| compound | symmetry | case | method | remark | relative volume change [%] |
|---|---|---|---|---|---|
| TeAs₂ | #164 | external pressure of 1.5 GPa | r²SCAN+D3(BJ) | - | -3.295 |
| tetragonal SrMoO₄ | - | external pressure of 16 GPa | hybrid DFT (HSE06) | - | -14.88 |
| Sr₅Bi₂OTe | #123 | external pressure of 4.5 GPa | DFT (r2SCAN) | - | -9.008 |
| intermetallic Fe₃InSn₂ | #191 | external pressure of 4 GPa | DFT (PBEsol) | - | -2.976 |
| HfTaV2O6 | R3 | at 20 GPa | DFT (r2SCAN) | - | -8.382 |
| beryllium manganese sulfide BeMnS₂ | #122 | external pressure of 3 GPa | DFT (r2SCAN) | - | -3.618 |
| C4H20B4Cl2N2O6 | P-1 | at 1 GPa | HSE06+D3 | - | -6.502 |
| yttrium cobalt nickel silicide Y₂CoNi₄Si₃ | #115 | external pressure of 6 GPa | DFT (PBEsol) | - | -3.611 |
| intermetallic Ti₃Pd₅ | #123 | external pressure of 20 GPa | DFT (r2SCAN) | - | -8.714 |
| intermetallic V₃Cr₄ | #148 | external pressure of 2.5 GPa | DFT (r2SCAN) | - | -0.989 |
| Mo3Se4Te2 | P3m1 | at 4 GPa | HSE06+D3 | - | -7.755 |
| Hf5AlRh4 | P4/mmm | at 6 GPa | DFT (r2SCAN) | - | -3.357 |
| Pt2Ge3Se5 | R-3m | at 12 GPa | DFT (r2SCAN) | - | -10.47 |
| Cd6S5Se | R3m | at 0.5 GPa | DFT (r2SCAN) | - | -0.814 |
| intermetallic Ni₂Au₃CuSn₆ | #163 | external pressure of 8 GPa | DFT (r2SCAN) | - | -6.282 |
| lithium niobate-type ZnGeO₃ | - | external pressure of 4.5 GPa | hybrid DFT (HSE06) | - | -1.870 |
| lead cadmium selenide Pb₃CdSe₄ | #139 | external pressure of 8 GPa | DFT (r2SCAN) | - | -10.94 |
| CS₁₄ | #166 | external pressure of 2 GPa | HSE06+D3 | - | -16.57 |
| intermetallic Ta₈Ru₃Zn | #123 | external pressure of 8 GPa | DFT (r2SCAN) | - | -3.208 |
| intermetallic Rh₅Fe | #123 | external pressure of 15 GPa | DFT (PBEsol) | not the ground state | -4.957 |
| intermetallic MnPd₄CuGa₂ | #123 | external pressure of 6 GPa | DFT (PBEsol) | - | -3.163 |
| Al₂NP | #160 | external pressure of 2 GPa | DFT (r2SCAN) | - | -1.580 |
| intermetallic Be₈CoIrAl₂ | #115 | external pressure of 1.5 GPa | hybrid DFT (HSE06) | - | -0.850 |
| W₃Ti₂Si₂C₇ | #160 | external pressure of 3 GPa | DFT (r2SCAN) | - | -1.343 |